formula & space group & system & functional & result \\
\hline
brownmillerite-type Ca2Al2O5 & - & - & HSE06 & calculated energy band gap 5.33 eV \\
Zn2SeS & P-4m2 & (112) surface & RPBE & H adsorption energy (RPBE) 1.65 eV \\
Zr2GaC MAX phase & - & hydrogen dissolved at low concentration & r2SCAN & ΔH_sol(H on C site) 1.24 eV; solution energy of H on the C site at saturation 2.19 eV; relaxation volume of H on the C site -1.4 Å^3 \\
Ga2TeSe2 & I41md & - & HSE06 & calculated energy band gap 2.52 eV \\
Mg3Ta2Al18 & Fd-3m & - & r2SCAN & E_form -0.14 eV per atom \\
HoMoC2 & Pnma & - & r2SCAN & E_form -0.40 eV per atom \\
ScFe6Al6 & Immm & - & r2SCAN & root-mean-square band velocity at E_F 3.73 10⁵ m/s; ω_p (E ∥ a) 2.29 eV; plasma frequency along the b axis 4.75 eV; c-axis plasma energy ħω_p 2.51 eV \\
FeNi4 & I4/m & - & r2SCAN & volume per atom 10.8 Å3/atom \\